First-principles data

Crystal; System; Method; Remark; Result
bare a-InGaZnO4; Cl atom (bonded to Ga, and to In of the surface) of intact adsorbed GaCl3, adsorbate coverage of 0.86 per nm²; PBEsol ΔSCF on r2SCAN+rVV10 geometries; "its lab check passed, but had no case like this; one small patch, and a learned potential made the glass; partly dissociated, with a bond stretched by over 18%"; core-level Cl 2p3/2 binding energy (from the vacuum level of the adsorbate-free surface, calibrated to one measured line) 204.65 eV
α-cristobalite SiO2(101) slab with single (Q3) silanols at a coverage of 4.9 nm⁻²; "Cl atom (in Cl2HMoOS; bonded to Mo; one of 2 alike) of the adsorbed product of the step O-MoOCl3* + H2S → O-MoOCl2(SH)* + HCl (earlier: MoOCl4 binds at O-H and loses Cl as HCl), adsorbate coverage of 0.61 per nm²"; HSE06 ΔSCF on r2SCAN+rVV10 geometries; "its lab check passed, but had no case like this; the product may have lower forms"; core-level Cl 2p3/2 binding energy (from the vacuum level of the adsorbate-free surface, calibrated to one measured line) 205.18 eV
amorphous Al2O3 with 7.2 OH per nm²; "Cl atom (bonded to Si; accepting an H bond from O) of intact adsorbed SiHCl3, coverage 0.90 per nm²"; PBEsol ΔSCF on r2SCAN+rVV10 geometries; "its lab check passed, but had no case like this; one small patch, and a learned potential made the glass; the surface is metastable, as it has a lower form; at best metastable, as a reacted form is lower; a bond of the surface opens"; core-level Cl 2p3/2 binding energy (from the vacuum level of the adsorbate-free surface, calibrated to one measured line) 203.66 eV
clean Mo(110); "Cl atom (bonded to 3 Mo of the surface; one of 2 alike) of the adsorbed product of the step TiCl3* → TiCl2* + Cl* (earlier: TiCl4 dissociates at its bond to Cl), adsorbate coverage of 0.89 per nm²"; PBEsol ΔSCF on r2SCAN+rVV10 geometries; "its lab check passed, but had no case like this; the product may have lower forms"; core-level Cl 2p3/2 binding energy (from the Fermi level, calibrated to one measured line) 199.43 eV
bare, unpassivated (-111) surface of the monoclinic polymorph of HfO2; "Cl atom (bonded to Si; Cl-Si 2.11 Å) of intact adsorbed SiCl4, adsorbate coverage of 0.76 per nm²"; HSE06 ΔSCF on r2SCAN+rVV10 geometries; "its lab check passed, but had no case like this; at best metastable, as a reacted form is lower"; core-level Cl 2p3/2 binding energy (from the vacuum level of the adsorbate-free surface, calibrated to one measured line) 204.26 eV
bare Si(100), with buckled dimers (p(2×2)); "Cl atom (bonded to Hf, and to Si of the surface; one of 2 alike) of intact adsorbed HfCl4, coverage 0.85 per nm²"; PBEsol ΔSCF on r2SCAN+rVV10 geometries; "its lab check passed, but had no case like this; at best metastable, as a reacted form is lower"; core-level Cl 2p3/2 binding energy (from the vacuum level of the adsorbate-free surface, calibrated to one measured line) 204.81 eV
Ru(0001), with a quarter layer of O in hcp hollows (2×2); "Cl atom (in Cl3Ti; bonded to Ti, and to Ru of the surface; one of 2 alike) of reacted TiCl4 (split into Cl3Ti (on O and Ru) and Cl (on Ru)), coverage 0.99 per nm²"; PBEsol ΔSCF on r2SCAN+rVV10 geometries; "its lab check passed, but had no case like this; other products may be lower"; core-level Cl 2p3/2 binding energy (from the Fermi level, calibrated to one measured line) 198.31 eV
Ir(111)-(2×2)-O (θ = 1/4, fcc sites); "Cl atom (bonded to Zr; one of 2 alike) of intact adsorbed ZrCl4, adsorbate coverage of 0.98 per nm²"; RPBE ΔSCF on r2SCAN+rVV10 geometries; its lab check passed, but had no case like this; core-level Cl 2p3/2 binding energy (from the Fermi level, calibrated to one measured line) 197.94 eV
clean Cu(100); "Cl atom (in ClMoO2; bonded to Mo) of reacted MoO2Cl2 (split into ClMoO2 (on Cu) and Cl (on Cu)), adsorbate coverage of 0.99 per nm²"; r2SCAN ΔSCF on r2SCAN+rVV10 geometries; "its lab check passed, but had no case like this; other products may be lower"; core-level Cl 2p3/2 binding energy (from the Fermi level, calibrated to one measured line) 198.59 eV
clean Rh(111); "Cl atom (in Cl3Ti; bonded to Ti, and to Rh of the surface; one of 2 alike) of the adsorbed product of the step TiCl4 → TiCl3* + Cl*, adsorbate coverage of 1.01 per nm²"; RPBE ΔSCF on r2SCAN+rVV10 geometries; "its lab check passed, but had no case like this; the product may have lower forms"; core-level Cl 2p3/2 binding energy (from the Fermi level, calibrated to one measured line) 198.59 eV